DFT results

At the r2SCAN+rVV10 level, a neutral vacancy on the Te sublattice (VTe) (site 4 of 9) in BiSb5Te9 (P1, triclinic) (30-atom cell, μi = μi(pure element)) (remark: doubtful: it includes the strain energy of another functional's geometry) shows a defect formation enthalpy ΔHf of 1.53 eV.

At the PBE level, a neutral vacancy on the O sublattice (VO) (next to 2 Zr) in ordered PbZr0.5Ti0.5O3 (Pmm2, orthorhombic) (30-atom cell, μi = μi(pure element)) (remark: doubtful: it includes the strain energy of another functional's geometry) shows a defect formation enthalpy ΔHf of 4.99 eV.

According to PBEsol, a neutral Nb antisite on the W site (NbW) in TiNbW2Al12 (I4/mmm, tetragonal) (32-atom cell, μi = μi(pure element)) has a defect formation enthalpy ΔHf of -1.23 eV.

At the PBE level, a neutral native O interstitial (O_i) in B4 MgO (36-atom host supercell, Mg-rich regime) shows a defect formation enthalpy ΔHf of 6.75 eV.